Simulation summary

| compound | space group | system | theory | remark | result |
|---|---|---|---|---|---|
| LuScO3 | P63/mmc | - | TM | - | conduction-band effective mass 0.90 m_e |
| Cd4Zn2S5Te | Cm, No. 8 | Te_Cd^{0} (site 3 of 4), 24-atom host supercell, chemical potentials taken from the elemental phases | DFT-PBEsol | doubtful: it relaxed to a cell whose proportions differ from the given one's by over 8% | E_f 2.85 eV |
| WAlO4 | C2/m | Hf substituting for Al, 1 in 6 | DFT-r2SCAN | doubtful: the cell's symmetry or starting geometry may have kept it from a lower structure | cell length b 5.868 Å; per-atom volume change ΔV/V0 3.718 % |
| RhAl8(100) surface | I4/mmm, No. 139 | d_slab = 4.2 Å | DFT-PBEsol | - | work function Φ 4.30 eV |
| TiTa(001) surface | P4/nmm, No. 129 | d_slab = 12.9 Å | DFT (LDA) | - | work function Φ 3.54 eV |
| Sn4Se3SC4N4F4 | Pm | - | rev-vdW-DF2 | - | ΔE_mix vs. Pnma SnSCNF and Pnma SnSeCNF 0.105 meV atom⁻¹ |
| Li3CuCl4 | R3m, No. 160 | Va_Cl^{0} (site 3 of 4), calculated in a cell of 32 atoms | DD-RSH-CAM | - | calculated energy gap between occupied and unoccupied states 2.390 eV; total spin magnetic moment of the cell 1 Bohr magnetons; max. atomic spin moment ms 0.039 Bohr magnetons |
| La2O | P4/mmm, No. 123 | - | DFT-HSE06 | - | DOS near EF (about ±0.4 eV) 0.729 states/eV per atom |
| HgBiAs | - | (11-20) film, about 8 Å thick, with Cd for the outermost Hg | DFT-PBEsol | - | mean nearest-neighbour distance 2.759 Å; thickness between the outermost atoms 6.600 Å; distance from a substituted site to the nearest host atom in the film 3.062 Å |
| Rb2LiCoCl6(11-20) surface | P-3m1, No. 164 | d_slab = 10.3 Å | r2SCAN+rVV10 | - | VBM depth below vacuum 6.46 eV |
| cubic chromium(III) nitride(001) surface | - | d_slab = 4.1 Å | DFT-r2SCAN | not the ground state; doubtful | DOS near EF (about ±0.2 eV) 0.553 states/eV per atom; max. atomic spin moment ms 3.045 Bohr magnetons |
| Y3BiO3 | P-1, No. 2 | Se_O (site 3 of 3), 1 of 12 replaced | r2SCAN+rVV10 | - | ΔE_sub 3.61 eV |